{"formula": "Sn2NiF6", "sg": "P-3", "case": "sheet, 1 layer", "xc": "r²SCAN+rVV10", "cleavage energy Ecl [J/m2]": 0.33}
{"formula": "cubic MoNbW2", "sg": "F-43m", "xc": "PBEsol", "V/N [Å³/atom]": 16.0}
{"formula": "cubic CaTl3", "sg": "Pm-3m", "case": "(111) face, 11.0 Å thick film", "xc": "HSE06", "WF [eV]": 3.60}
{"formula": "orthorhombic CSc4Se3", "sg": "Cmmm", "xc": "SOGGA", "DOS near EF (about ±0.4 eV) [states/eV per atom]": 0.366}
{"formula": "TiNiAl2", "case": "(001) film, about 12 Å thick (on the ordered crystal's own axes), with Ge for the outermost Al", "xc": "HSE06", "WF [eV]": 4.85}
{"formula": "monoclinic Mn2Ni4Zn3", "sg": "C2/m", "case": "(001) face, 14.7 Å thick film", "xc": "AM05", "magnetization M [μ_B/atom]": 0.81}
{"formula": "trigonal Ga3Ge2IrMg3", "sg": "P31m", "case": "antimony atom occupying a germanium lattice site (SbGe), sublattice concentration 1/6", "xc": "vdW-DF-cx", "DOS near EF (about ±0.4 eV) [states/eV per atom]": 0.310}
{"formula": "monoclinic S4SeTeW3", "sg": "Cm", "xc": "GFN1-xTB (tight binding)", "remark": "doubtful: it relaxed to a cell whose proportions differ from the given one's by over 8%", "hole effective mass (harmonic mean over directions) [m0]": 0.904, "mixing energy relative to W3Se5Te and W3S5Te in the Cm structure [meV/atom]": -14.69}
{"formula": "Sr2ZnGeN", "sg": "P21/m", "xc": "PBEsol", "heat of formation [eV per atom]": -0.58}
{"formula": "Mg14GaSn", "sg": "P4/mmm", "case": "neutral Ga interstitial, 32-atom cell", "xc": "LDA", "DOS near EF (about ±0.4 eV) [states/eV per atom]": 0.398}
{"formula": "tetragonal PbSe2Sn", "sg": "P4/nmm", "case": "(100) face, 8.7 Å thick film", "xc": "HSE06", "E_vac − E_VBM [eV]": 4.65}
{"formula": "rhombohedral potassium metatantalate", "sg": "R-3", "case": "(10-11) face, 13.6 Å thick film", "xc": "HSE06", "γ_surf [J/m2]": 0.51}
{"formula": "monoclinic Al2MgSSe3", "sg": "Cm", "xc": "r2SCAN", "bulk elastic modulus [GPa]": 43}
{"formula": "monoclinic CdSe3Zn2", "sg": "Cc", "case": "(010) face, 18.4 Å thick film", "xc": "HISS", "CBM depth below vacuum [eV]": 3.89}
{"formula": "tetragonal CCrFe2Ga", "sg": "P4/mmm", "case": "neutral antisite gallium on the iron sublattice (GaFe), 30-atom simulation cell", "xc": "HISS", "DOS near EF (about ±0.4 eV) [states/eV per atom]": 0.241, "spin polarization near the Fermi level [%]": -6.89, "cell spin magnetic moment [Bohr magnetons]": 47.54, "maximum atom-resolved spin moment [Bohr magnetons]": 2.940}
{"formula": "Rh3CuGa4", "sg": "C2/m", "case": "Mn substituting for Rh (12-fold site), 1 in 12", "xc": "r²SCAN+rVV10", "remark": "doubtful: it includes the strain energy of another functional's geometry", "substitutional energy [eV]": 0.96}
{"formula": "Rh3Ni7", "sg": "C2/m", "case": "(100) surface, 12.7 Å film", "xc": "PBEsol", "WF [eV]": 4.57}
{"formula": "RhSb2Sr6", "case": "(10-10)-oriented film, ca. 8 Å thick, in the ordered crystal's own setting, outermost Sr sites occupied by Ca", "xc": "HSE06", "WF [eV]": 2.85}
{"formula": "Co8Al", "sg": "I4/mmm", "case": "(101) surface, 9.4 Å film", "xc": "r²SCAN+rVV10", "magnetization M [μ_B/atom]": 1.59}
{"formula": "Mo3VSe8", "sg": "Pmm2", "case": "S substituting for Se (site 2 of 4), 12.5% S", "xc": "PBEsol+DMFT", "largest lasting magnetic moment of any d shell in the paramagnetic regime [Bohr magnetons]": 0.338, "highest instantaneous on-site magnetic moment of the d electrons [Bohr magnetons]": 1.829}
{"formula": "monoclinic Ba5Bi5Ga2", "sg": "C2/m", "case": "(110) face, 13.4 Å thick film", "xc": "HSE06", "WF [eV]": 3.06}
{"formula": "Ti2Ni", "sg": "I4/mcm", "xc": "HSEsol", "DOS near EF (about ±0.2 eV) [states/eV per atom]": 0.809}
{"formula": "Th3P4-type La3Te4", "xc": "HSE03", "DOS near EF (about ±0.4 eV) [states/eV per atom]": 0.658}
{"formula": "orthorhombic H4PtSr", "sg": "Immm", "case": "neutral platinum vacancy (VPt), 36-atom cell, μi = μi(pure element)", "xc": "PBEsol", "formation energy E_f [eV]": 2.84}
{"formula": "monoclinic Al2GaInO6", "sg": "C2/c", "case": "(100) face, 8.0 Å thick film", "xc": "HSE06", "average nearest-neighbor distance ⟨dNN⟩ [Å]": 1.810, "extent of the slab's atomic coordinates along the surface normal [Å]": 7.090, "shortest nearest-neighbor distance [Å]": 1.702}
{"formula": "monoclinic P2Pt5", "sg": "C2/c", "xc": "LDA", "DOS near EF (about ±0.4 eV) [states/eV per atom]": 0.436}
{"formula": "NiO2F", "sg": "C2221", "case": "neutral Ni vacancy, 32-atom cell", "xc": "PBEsol+DMFT", "largest lasting magnetic moment of any d shell in the paramagnetic regime [Bohr magnetons]": 1.560, "highest instantaneous on-site magnetic moment of the d electrons [Bohr magnetons]": 1.752}
{"formula": "BaGaTaO5", "sg": "C2/c", "case": "(110) surface, 10.7 Å film", "xc": "HSE06", "E_vac − E_VBM [eV]": 6.30}
{"formula": "orthorhombic AsLi2NaO4", "sg": "Pmn2_1", "case": "(110) face, 8.4 Å thick film", "xc": "HISS", "CBM depth below vacuum [eV]": 0.77}
{"formula": "V6Pd3Ni2Ag", "sg": "C2/m", "xc": "HSE06", "heat of formation [eV per atom]": -0.04}
{"formula": "rhombohedral Al6As7Ga", "sg": "R3", "case": "neutral arsenic vacancy (VAs) (site 2 of 3), 56-atom simulation cell", "xc": "HSE06", "calculated width of the largest electronic gap close to EF [eV]": 1.050, "calculated energy gap between occupied and unoccupied states [eV]": 0.316, "cell spin magnetic moment [Bohr magnetons]": 1, "maximum atom-resolved spin moment [Bohr magnetons]": 0.214}
{"formula": "orthorhombic Al5BaZn2", "sg": "Immm", "case": "(100) face, 8.5 Å thick film", "xc": "HSE06", "DOS near EF (about ±0.2 eV) [states/eV per atom]": 0.282}